{"formula": "a-InGaZnO4 (cooling rate 3 K/ps)", "case": "O atom (bonded to 2 In, 1 Ga and 1 Zn; 3.94 Å from the defect) at an O vacancy holding one H (charge +1; as H on metal; the missing O was bonded to 2 Ga and 1 Zn; nearest metals Ga at 1.8 Å, Ga at 2.0 Å, Zn at 2.7 Å, Zn at 2.9 Å and Zn at 3.2 Å)", "xc": "HSE06 on r2SCAN geometries", "remark": "such values missed their lab check; a learned potential made the glass; the sign means little, as η is near 1", "¹⁷O quadrupole coupling constant (C_Q) [MHz]": 2.57}
{"formula": "aqueous conversion of [NbO(NO3)(OH)2(H2O)2] (distorted octahedral, singlet, ligand bound by 1 O) to [NbO(NO3)(OH)2(H2O)2] (pentagonal bipyramidal, singlet, ligand bound by 2 O)", "case": "ligand, in any protonation state: nitrate", "xc": "ωB97M-V/SMD//B3LYP-D4 with no outer waters", "remark": "not checked against measurements", "standard Gibbs free energy change at 25 °C [kJ/mol]": 14.4}
{"formula": "polar orthorhombic HfO2", "sg": "Pca2_1, orthorhombic", "case": "N(O) center, most stable configuration of each charge state", "xc": "r2SCAN", "remark": "not checked against measurements", "defect relaxation volume in charge state -1 at EF = E_VBM [Å3]": 2.8, "V_rel (q = -1, EF = CBM) [Å3]": 1.0, "gradient of formation energy against tensile biaxial strain, (001) plane, charge -1, p-type limit (EF at VBM) [meV/%]": -33, "formation energy strain slope, uniaxial tension ∥ [100], q = -1, EF − E_VBM = 0 [meV/%]": 14}
{"formula": "gaseous IrCp(CO)(N2)⁻", "case": "doublet, in loosely held pieces, anion of: carbonyl(cyclopentadienyl)(dinitrogen)iridium", "xc": "ωB97X-D3(BJ)", "Ir Hirshfeld charge [e]": -0.14, "unpaired spin population on iridium from Hirshfeld analysis": 0.70}
{"formula": "the gas-phase dissociation EtPO3H2⁺ → CH2P(O)(OH)2⁺ (rearranged) + CH3", "case": "parent molecule: ethylphosphonic acid", "xc": "ωB97M-V//ωB97X-D3(BJ)", "remark": "not checked against measurements", "dissociation energy at 0 K [eV]": 1.99}
{"formula": "the gas-phase dissociative electron attachment e⁻ + B(SMe)3 → B(SMe)2 + SMe⁻", "xc": "PBE0-D3(BJ)//ωB97X-D3(BJ)", "remark": "not checked against measurements", "thermochemical threshold at 0 K [eV]": 2.43}
{"formula": "P6_3mc AlN", "case": "(0001)-oriented film, -1% biaxial strain", "xc": "LDA", "remark": "not checked against measurements", "clamped static relative permittivity perpendicular to the c axis": 7.90, "κ33 (static, fixed strain)": 9.34}
{"formula": "amorphous In-Ga-Zn oxide (In:Ga:Zn = 1:2:1)", "case": "O atom (of a hydroxyl; neighbours In at 2.21 Å (which has 6 O), In at 2.25 Å (5 O); H at 0.977 Å; 0.98 Å from the defect) at interstitial H (charge +1; as a hydroxyl; nearest metals Ga at 2.4 Å, In at 2.6 Å, In at 2.7 Å, In at 2.9 Å and In at 3.0 Å)", "xc": "HSE06 on r2SCAN geometries", "remark": "such values missed their lab check; a learned potential made the glass; the sign means little, as η is near 1", "¹⁷O quadrupole coupling constant (C_Q) [MHz]": 6.24, "electric-field-gradient (EFG) asymmetry η": 0.81}
{"formula": "amorphous SiO2 with 4.1 OH per nm²", "case": "tetrakis(dimethylamido)hafnium adsorbed on a full inhibitor layer of HCOOH (bound by HCOOH + OH* → CHO2* + H2O; 4.1 per nm²), less one molecule per cell,, 1.45 nm² cell", "xc": "transition-state theory on ωB97M-V//r2SCAN+rVV10", "remark": "not checked against measurements; one patch of a glass that a learned potential made; the slab has a lower form; with estimated vibrations", "Arrhenius parameter Ea of molecular desorption at 250 °C [eV]": 1.07, "common logarithm of k_des in s⁻¹ for the molecularly adsorbed species leaving intact at 150 °C": 9.6, "common logarithm of k_des in s⁻¹ for the molecularly adsorbed species leaving intact at 250 °C": 12.0}
{"formula": "C–Te pair (neutral atoms, isolated)", "case": "lowest-energy state found, with respect to the isolated atoms", "xc": "scalar-relativistic PBE0", "remark": "not checked against measurements", "interaction energy ΔE_int at 0.15 Å [eV]": 10228.0, "interaction energy ΔE_int at 0.2 Å [eV]": 5963.2, "interaction energy ΔE_int at 0.25 Å [eV]": 3710.7, "interaction energy ΔE_int at 0.3 Å [eV]": 2439.7, "interaction energy ΔE_int at 0.35 Å [eV]": 1691.9, "interaction energy ΔE_int at 0.4 Å [eV]": 1225.2}
{"formula": "dissociation step *Mo(CO)2 → *Mo(CO) + *CO on the (321) facet of Mo", "xc": "rev-vdW-DF2", "remark": "this method missed its lab check; the saddle has no imaginary mode on a rigid slab", "activation barrier relative to the adsorbed reactant [eV]": 0.65}
{"formula": "clean (111) facet of Cu", "case": "reaction thiophene → C4H4S* (with its ring open), 0.88 nm² supercell", "xc": "RPBE//r2SCAN+rVV10", "remark": "not checked against measurements", "reaction energy to the adsorbed products, relative to the separated reactants [eV]": 1.16}
{"formula": "antipolar orthorhombic (Pbca) ZrO2 with Ge on 3.12% of cation sites and uncompensated O vacancies on 3.12% of O sites", "case": "zero external stress, random alloy modelled by one Zr31GeO62 SQS", "xc": "HSE06 on r2SCAN+rVV10 geometries", "remark": "not checked against measurements", "calculated band gap (counting any defect levels) [eV]": 2.05}
{"formula": "F adsorbed on clean Al(100), coverage 6.3 nm⁻²", "case": "reaction F(g) → F(surface), 1.27 nm² surface cell", "xc": "RPBE//r2SCAN+rVV10", "remark": "r2SCAN+rVV10 missed its lab check; a rebuilt layer, which a real surface needn't reach", "mean differential reaction energy over the range from zero to this coverage [eV]": -5.16}
{"formula": "cubic BAs", "sg": "F-43m", "case": "interstitial Cl", "xc": "r2SCAN", "remark": "the spin is unsure; a lower state may be missing", "unpaired-spin count for q = +1": 0.0, "unpaired-spin count for q = 0": 1, "unpaired-spin count for q = -1": 0.0}
{"formula": "polar Pca2₁ phase of ZrO2 with 3.12 cat.% Mg and compensating vacancies on 1.56% of O sites", "case": "biaxially strained (+1%) (111) film, single Zr31MgO63 SQS, coherent polarization reversal by exchange of the polar and nonpolar spacer layers", "xc": "LDA", "remark": "not checked against measurements", "polarization switching barrier [meV per formula unit]": 36.7, "end-point energy difference of the switching path (final minus initial) at fixed dopant arrangement [meV per formula unit]": 18.4, "ferroelectric polarization Ps along c, half of the total reversal 2P_s [μC cm⁻²]": 49.9}